Calculated properties

r2SCAN-L run on Ge3Si2C [P3m1], +1.5% uniaxial strain along [0001] finished: calculated band gap = 0.00 eV
HSE06 hybrid DFT run on SrCu2O2 [I41/amd] finished: calculated band gap = 3.21 eV; vs lab value: band gap = 3.3 eV (298 K)
r2SCAN meta-GGA run on Bi3Sb2S2 [C2/m] finished: volume = 30.8 Å³ per atom
r2SCAN+D3(BJ) run on C10H24Cu2N4O8 [P-1], at 4 GPa (remark: not the ground state; without LO-TO splitting) finished: highest zone-center phonon = 3217 cm⁻¹
r2SCAN meta-GGA run on HgPb3S2SeTe [I4mm] finished: formation energy = -0.47 eV per atom
rev-vdW-DF2 run on 3R-Lu2CCl2, -2% uniaxial strain along [1-100] finished: volume = 19.9 Å³ per atom
HISS run on Ta4Ni [I4/m] finished: calculated band gap = 0.00 eV
HSE06 hybrid DFT run on BaGa2Se4 [Cccm], +0.75% biaxial strain in the (010) plane finished: calculated smallest direct gap = 3.026 eV
r2SCAN meta-GGA run on HfTiNbPb [P4mm] finished: density = 10.86 g/cm³, mean distance to the nearest neighbour = 2.922 Å, lattice constant a = 3.536 Å, lattice constant c = 6.436 Å, mean distance from the Pb site to its 14 nearest neighbours = 3.210 Å
HSE06+D3(BJ) run on C3H5N3O8 [Cmc21], -1.5% biaxial strain in the (001) plane finished: calculated smallest direct gap = 5.612 eV
r2SCAN meta-GGA run on Hf2ZrSiO8 [Cmm2] finished: hole mass (harmonic mean over directions) = 2.177 m_e
HSE06 hybrid DFT run on BaPtSi3 [I4mm] finished: density of states within about 0.2 eV of the Fermi level = 0.286 states/eV per atom